DFT results

ScInTe$_3$ (space group Cmc2$_1$, No. 36) by r2SCAN+rVV10 => ΔH$_f$ -0.91 eV atom⁻¹
Li$_3$RuO$_4$ (space group P2/c, No. 13) by r2SCAN => elongation of the Wulff polyhedron 1.1, equilibrium morphology flatness 1.16, surface area fraction of the dominant form on the equilibrium crystal shape 20.3 %, Wulff-averaged surface energy 1.02 J m⁻², E$_{form}$ (5 nm NP) -1.735 eV atom⁻¹, equilibrium morphology sphericity 0.93
Pd4AgGa (space group C2/m), (11-2) surface by RPA, on RPBE's structures => RPA adsorption energy of H -0.26 eV, RPA adsorption energy of CO -0.96 eV, adsorption energy difference (H minus CO) in the random phase approximation 0.70 eV
double perovskite strontium nickel tungstate (space group I4/m, No. 87) by r2SCAN => bulk modulus B$_0$ 155 GPa